Calculations on the etch reaction SnF4(s) + 2 Hacnac(g) → SnF2(acnac)2(g) + 2 HF(g) (acnac = 4-iminopent-2-en-2-olate) of SnF4 bulk in I4/mmm with r²SCAN+rVV10 yield an overall reaction energy, normalized per atom removed of 1.03 eV.
With r²SCAN+rVV10 with HSE06 band edges, we obtain for antimony substituting for sulfur in Ge4SeS3 in P-1, no. 2 (an ordered alloy, on the 2i site with 3 Ge neighbours at a mean 2.44 Å, with the pure elements as reservoirs) (remark: not checked against measurements) a defect formation energy at mid-gap of 1.56 eV and a ground-state defect charge for EF − EV = Eg/2 of -1 e.
With r²SCAN on HSE06 geometries, we obtain for a defect pair of carbon substituting for oxygen and the potassium interstitial in low quartz (SiO2) (charge 0, spin 1/2, about C1 symmetry, nucleus: Si with 3 O at 1.60 to 1.64 Å and 1 C at 1.84 Å, 1.84 Å from the atom with the most spin) a local spin population from Voronoi analysis of 0.008 electrons.
Calculations on the solution-phase oxidation by ClO⁻ of the Si–Si linkage in SiHF2–SiH3 (a cluster mimicking silicon, with water as solvent) (3 further explicit waters, etchant at 1 mol/L, multistep oxidation) with PBE0-D3(BJ)/SMD//B3LYP-D4 (remark: this method missed its lab check; the vibrations don't confirm a saddle) yield a Gibbs free energy of the first transition state (Si-O bond formation) relative to the separated reactants at 25 °C of 34.8 kJ/mol.
With r2SCAN, we obtain for a Ga atom (bonded to 4 O; to 5 O without the defect; 3.86 Å from the defect) at interstitial H (charge -1; as a hydroxyl; nearest metals Ga at 2.3 Å, Ga at 2.3 Å, Ga at 2.7 Å, In at 2.8 Å and In at 2.9 Å) in amorphous mixed oxide of indium, gallium and zinc in the atomic proportions 2:3:1 (remark: not checked against measurements; a learned potential made the glass; metals trap two of the electrons, and in HSE06 such forms are almost never as stable as charge +1; without the cell's charged background, about 0.2 eV higher per unit of positive charge; with the core hole its sign may differ) an initial-state contribution to the Ga 1s binding energy shift from the average over Ga atoms in the defect-free film of 0.22 eV and a Ga 1s binding energy shift without final-state effects, relative to the same atom in the absence of the defect of -0.19 eV.
With r²SCAN+rVV10, we obtain for (Zn, Si) co-doped layered hexagonal Al0.67Sc0.33N with 8.33% Zn and 8.33% Si on the cation sites, layers held flat (stress-free, one quasi-random Al24Sc16Si4Zn4N48 cell) a mean Al charge state from Bader partitioning, positive for electron loss of 2.51 e, a mean Sc charge state from Bader partitioning, positive for electron loss of 1.88 e, a mean Si charge state from Bader partitioning, positive for electron loss of 3.10 e, a mean Zn charge state from Bader partitioning, positive for electron loss of 1.12 e and a mean N charge state from Bader partitioning, positive for electron loss of -2.23 e.
Calculations on gaseous BCl2(hmds) (name: (bis(trimethylsilyl)amino)dichloroborane) with ωB97M-V//ωB97X-D3(BJ) (remark: not checked against measurements) yield an adiabatic ionization energy (AIE) of 8.54 eV.
Calculations on a surface Cu atom (bonded to H and O; 1.0 Å below the adsorbate-free surface's top heavy atom; one of 2 alike) beside reacted SiH4 (split into SiH3 (on Cu and O) and H (on Cu)) on clean Cu2O(111) (coverage 0.81 per nm²) with HSE06 ΔSCF on r²SCAN+rVV10 geometries (remark: its lab check passed, but had no case like this; another termination may be more stable; the surface is metastable, as it has a lower form; includes a rearrangement of the slab; its calibration, in a metal, may not carry over; other products may be lower; less sure for a transition metal in a compound) yield a Cu 2p3/2 binding energy (referenced to the vacuum level of the adsorbate-free surface, calibrated to one measured line) of 937.94 eV.
Calculations on a Ga vacancy near the interface of Al2O3 on As-terminated In0.5Ga0.5As(001) (2.4 Å into the In0.5Ga0.5As from interface 1, the upper As-terminated (001) face of In0.5Ga0.5As against Al2O3, at a site bonded to 4 As) with HISS (remark: one site in one model; one charge is only metastable; includes a wider rearrangement of the stack; not converged with the cell's size; the same calculation in HSE06 missed its lab check) yield an Et − Ev (-1/-3), In0.5Ga0.5As of 0.94 eV.
With r²SCAN + one-dimensional multiphonon theory with HSE06 coupling, we obtain for In on Ga's site next to interstitial N in wurtzite GaN in P63mc (net spin 2 μB at charge +1 and 1 μB at charge 0, in a metastable form at charge 0) (remark: the pair isn't bound at some charges; from an extrapolated curve; such values missed their lab check badly, and real capture can be far faster) a direct non-radiative multiphonon capture cross-section for holes at 300 K, defect initially in charge state 0 of 1.3e-17 cm².
Calculations on the reaction Sn-O + H2 → Sn-H + H-O of one molecule with one Sn-O bond in amorphous SnO2 (at one 1.93 Å bond picked for a low transition state and for a low product, with the attacked Sn bonded to 5 O, and the leaving O to 2 Sn at an angle of 128° to the bond, at the transition state) with r²SCAN+rVV10 (remark: a learned potential made the glass; reducing the cations instead may be far more favourable; the attacked bond doesn't fully break) yield a Bader atomic charge Q of the attacked tin centre of 2.51 e, a Bader effective charge of the departing O atom of -1.19 e, a Bader charge q of the attacking H from the incoming molecule of -0.28 e and a net atomic charge of the transferred H from Bader analysis of 0.32 e.
With r²SCAN+rVV10, we obtain for the band of the symmetric Mo-C stretch of C bonded to three Mo and O (one mode per cell) at the reacting site after the step Ru(dmbd)(CO)3 → Ru(dmbd)(CO)2* + CO* (dmbd = 2,3-dimethylbutadiene) on bare Mo(110) (1.1 nm² cell) (remark: the product may have lower forms) a bond length averaged over the stretching bonds of 2.104 Å, a longitudinal Cartesian force constant between the bonded atoms of 9.7 eV/Å² and a weight of the assigned motion in the band of 67 %.